Li2FeO3 in C2, no. 5, element: Fe by r2SCAN, calibrated → isomeric shift of the ⁵⁷Fe Mössbauer line 0.08 mm/s
BaFeO3 in R3m, no. 160, element: Fe by r2SCAN, calibrated → isomeric shift of the ⁵⁷Fe Mössbauer line 0.12 mm/s
LiFe(CN2)2 in Pnnm, no. 58, element: Fe by r2SCAN, calibrated → isomeric shift of the ⁵⁷Fe Mössbauer line 0.51 mm/s
AgFeCl5 in P-1, no. 2, element: Fe by r2SCAN+rVV10, calibrated → isomeric shift of the ⁵⁷Fe Mössbauer line 0.29 mm/s
CsFeSe2 in C2/c, element: Fe by r2SCAN+rVV10, calibrated → isomeric shift of the ⁵⁷Fe Mössbauer line 0.24 mm/s
Co3FeO4 in I222, no. 23, element: Fe by r2SCAN, calibrated → isomeric shift of the ⁵⁷Fe Mössbauer line 0.79 mm/s